beta-Ga2O3 (C2/m), K on Ga's site, octahedral Ga site, charge -2, no free-carrier scattering, 1e20 defects/cm³
functional: PBEsol (partly with r2SCAN force constants) + T-matrix and Boltzmann transport
remark: the same calculation in r2SCAN missed its lab check on dopants that give free carriers; the longest shear waves are probably too slow
mean rate of pure mass-difference scattering of phonons by defects at 1 THz: 0.017 ns⁻¹

indium gallium zinc oxide (ZnInGaO₄) (R3m), Be_Ga defect, ordered host, 1×10²⁰ defects per cm³ in charge state +1, excluding free-carrier scattering
functional: r2SCAN + T-matrix and Boltzmann transport
remark: this method missed its lab check on dopants that give free carriers; the real, disordered material conducts heat much less well
mean rate of pure mass-difference scattering of phonons by defects at 0.5 THz: 0.0044 ns⁻¹
mean rate of pure mass-difference scattering of phonons by defects at 1 THz: 0.068 ns⁻¹
mean rate of pure mass-difference scattering of phonons by defects at 1.5 THz: 0.36 ns⁻¹
mean rate of pure mass-difference scattering of phonons by defects at 2 THz: 0.86 ns⁻¹
mean rate of pure mass-difference scattering of phonons by defects at 3 THz: 1.4 ns⁻¹
mean rate of pure mass-difference scattering of phonons by defects at 4 THz: 3.7 ns⁻¹

w-aluminum nitride, Au_Al defect, charge q = 0, 2S = 2, n_def = 1×10²⁰ cm⁻³
functional: PBEsol (partly with r2SCAN force constants) + T-matrix and Boltzmann transport
remark: the same calculation in r2SCAN missed its lab check; leaves out scattering by the defect's spin or reorientation; rough, as its electronic state depends on the k-points; sensitive to a small gap between the defect's levels
mean rate of pure mass-difference scattering of phonons by defects at 2 THz: 11 ns⁻¹
mean rate of pure mass-difference scattering of phonons by defects at 3 THz: 280 ns⁻¹
mean rate of pure mass-difference scattering of phonons by defects at 4 THz: 370 ns⁻¹
mean rate of pure mass-difference scattering of phonons by defects at 6 THz: 69 ns⁻¹
mean rate of pure mass-difference scattering of phonons by defects at 8 THz: 65 ns⁻¹
mean rate of pure mass-difference scattering of phonons by defects at 12 THz: 73 ns⁻¹

rock-salt magnesium oxide, Bi_Mg defect, charge +3, defect conc. 1E20 cm-3, w/o free-carrier scattering
functional: HSE06 (partly with r2SCAN force constants) + T-matrix and Boltzmann transport
remark: the same calculation in r2SCAN missed its lab check on dopants that give free carriers
mean rate of pure mass-difference scattering of phonons by defects at 2 THz: 16 ns⁻¹
mean rate of pure mass-difference scattering of phonons by defects at 3 THz: 710 ns⁻¹
mean rate of pure mass-difference scattering of phonons by defects at 4 THz: 140 ns⁻¹
mean rate of pure mass-difference scattering of phonons by defects at 6 THz: 44 ns⁻¹
mean rate of pure mass-difference scattering of phonons by defects at 8 THz: 26 ns⁻¹
mean rate of pure mass-difference scattering of phonons by defects at 12 THz: 22 ns⁻¹